Simulation summary

compound  symmetry  case  theory  remark  result  measured
triclinic InPtSi2  P-1, triclinic  -  r²SCAN  -  energy of formation -0.3 eV per atom  -
monoclinic Mo2HfO5  C2/c, monoclinic  -  r²SCAN  -  energy of formation -2.5 eV per atom  -
monoclinic Ga2Ni2O5  P21/m, monoclinic  -  r²SCAN+U  -  volume 10 Å³ per atom  -
rhombohedral InAuZn2O4  R-3m, rhombohedral  (10-14) facet  r²SCAN  -  ionization potential 4.9 eV  -
triclinic CrZnF4  P-1, triclinic  -  r²SCAN+U  -  net moment 0.0 μB per atom  -
tetragonal AgMn5Ge4  P4/nmm, tetragonal  -  r²SCAN  -  density 6.86 g/cm³; energy above competing phases 135 meV/atom; cohesive energy 3.47 eV/atom; states at Fermi level 0.39 per eV per atom  -
trigonal RuMoHf  P-3m1, trigonal  -  r²SCAN  -  energy of formation -0.3 eV per atom  -
EuNi3N3  R-3  -  r²SCAN+rVV10  the magnetic order is undecided  net moment 0.5 μB per atom  -
triclinic NbGe5  P-1, triclinic  -  r²SCAN  -  energy of formation -0.1 eV per atom  -
orthorhombic vanadium dioxide  Pmma, orthorhombic  -  HSE  -  net moment 0.3 μB per atom  -
La2TiAu4O2  I4/mmm  -  r²SCAN  -  volume 18 Å³ per atom  -
KScTe2  R-3m  (10-14) surface  r²SCAN+rVV10  -  ionization potential 4.6 eV  -
hexagonal MnLaSr2GeF5  P63mc, hexagonal  -  r²SCAN+U  -  density 4.81 g/cm³; energy above competing phases 95 meV/atom  -
tetragonal RhScNiO5  I4/mmm, tetragonal  -  r²SCAN+U  -  energy of formation -1.6 eV per atom  -
cubic Sn4Mn8Nb3Ta  Pm-3m, cubic  -  GGA-PBEsol  -  net moment 0.2 μB per atom  -
orthorhombic CoKO2  Pna21, orthorhombic  -  r²SCAN+U  -  bulk modulus 62 GPa  -
cubic WBaO3  Pm-3m, cubic  -  r²SCAN  -  largest atomic moment 0.59 μB; magnetisation 0.00 T; size of the spin polarisation at Fermi level 0.00 %; lead of parallel spins over the best other order -23 meV per magnetic atom  -
NaHgAs  Fddd  (001) surface  r²SCAN+rVV10  -  surface energy 0.4 J/m²  -
tetragonal Be4As2Te  P42/nmc, tetragonal  -  r²SCAN+rVV10  -  net moment 0.0 μB per atom  -
Mn22CoB6  Fm-3m  -  r²SCAN  -  energy of formation -0.2 eV per atom  -
triclinic Mn3AgF8  P-1, triclinic  -  r²SCAN+U  -  shear modulus 31 GPa; Young's modulus 82 GPa  -
orthorhombic SnOs2B  Pmmn, orthorhombic  -  r²SCAN  -  net moment 0.0 μB per atom  -
monoclinic Al2MgSiO6  P21/c, monoclinic  -  r²SCAN  -  theoretical band gap 5.5 eV  -
hexagonal barium monoferrite  P6322, hexagonal  transition: Néel  HSE06 fit to orders, Monte Carlo  -  Néel temperature by the fit to orders in HSE06 848 K  BaFe2O4 (orthorhombic, Cmc21): Néel temperature = 880 K
CoHf2Se6  C2/m  -  r²SCAN+rVV10  -  density 7.48 g/cm³; energy above competing phases 187 meV/atom; cohesive energy 4.81 eV/atom; states at Fermi level 0.10 per eV per atom  -
monoclinic CsRbSc6In6N2O4F40  Pm, monoclinic  -  r²SCAN  -  density 4.06 g/cm³; energy above competing phases 9 meV/atom  -
CaCO3  C2221  -  r²SCAN  -  theoretical least direct gap 6.58 eV  -
cubic GaLu3O6  Ia-3, cubic  -  r²SCAN+U  -  volume 13 Å³ per atom  -
monoclinic GdBrCl  Pm, monoclinic  -  r²SCAN+rVV10  -  shear modulus 12 GPa; Young's modulus 31 GPa  -
monoclinic AlAgF5  C2/c, monoclinic  -  r²SCAN  the magnetic order is undecided  net moment 0.1 μB per atom  -
orthorhombic NiCrY2Si4  Pmmn, orthorhombic  -  r²SCAN  -  largest atomic moment 2.85 μB; magnetisation 0.00 T; size of the spin polarisation at Fermi level 0.00 %; lead of parallel spins over the best other order -245 meV per magnetic atom  -
orthorhombic Sc2PtS4  Immm, orthorhombic  -  r²SCAN+rVV10  -  theoretical band gap 0.0 eV  -